{"compound": "orthorhombic TaNbMo2B4", "space_group": "Amm2, No. 38", "method": "DFT (r2SCAN)", "worst-axis resistivity scaling figure of merit ρ_0 × λ [×10⁻¹⁶ Ω m²]": 12.0}
{"compound": "tetragonal AgAlSiO4", "space_group": "I-4, No. 82", "method": "DFT (r2SCAN)", "bulk-to-shear modulus ratio": 2.56, "longitudinal speed of sound [km/s]": 5.78, "transverse elastic wave velocity v_t [km/s]": 2.93, "mean acoustic wave velocity [km/s]": 3.28, "Debye temperature [K]": 410, "minimum phonon thermal conductivity [W m⁻¹ K⁻¹]": 1.1}
{"compound": "monoclinic Rh3PdB2", "space_group": "Pm, No. 6", "method": "DFT (r2SCAN)", "formation energy [eV per atom]": -0.30}
{"compound": "Ta3Nb4Mo4", "space_group": "C2/m", "method": "DFT (r2SCAN)", "⟨V_Bader⟩(Ta) [Å³]": 17.2, "⟨V_Bader⟩(Nb) [Å³]": 15.9, "⟨V_Bader⟩(Mo) [Å³]": 18.0}
{"compound": "orthorhombic CaNbO3", "method": "DFT (r2SCAN)", "modulus of elasticity in shear [GPa]": 81.8, "modulus of elasticity [GPa]": 213, "Poisson's ratio": 0.30, "ρ_calc [g cm⁻³]": 4.92, "hydrostatic bulk modulus [GPa]": 179, "Ranganathan–Ostoja-Starzewski anisotropy index": 0.38}
{"compound": "Zr2NbIr", "space_group": "P4/mmm", "method": "DFT (r2SCAN)", "interband part of Im ε(ω) at a photon energy of 0.5 eV": 88, "interband part of Im ε(ω) at a photon energy of 0.75 eV": 61, "interband part of Im ε(ω) at a photon energy of 1 eV": 43, "interband part of Im ε(ω) at a photon energy of 1.25 eV": 36, "interband part of Im ε(ω) at a photon energy of 1.5 eV": 32, "interband part of Im ε(ω) at a photon energy of 2 eV": 24}
{"compound": "VRh2Ir", "space_group": "Amm2", "system": "193Ir Mössbauer spectrum", "method": "DFT (r2SCAN)", "Ir IS vs. Ir metal [mm/s]": 1.06}
{"compound": "monoclinic Cu5Sn", "space_group": "C2/m, No. 12", "method": "DFT (r2SCAN)", "formation energy [eV per atom]": 0.05}